1. V_O + 2 H near the a-Al2O3/a-SiO2 interface, 0.6 Å deep in a-Al2O3, measured from interface 1: DFT-HSE06 (remark: one site in one model; not checked against measurements) binding energy (positive if bound) relative to 2 separate atoms of interstitial H 3.6 Å into the amorphous SiO2 (Fermi level at the CBM of amorphous Al2O3) 0.55 eV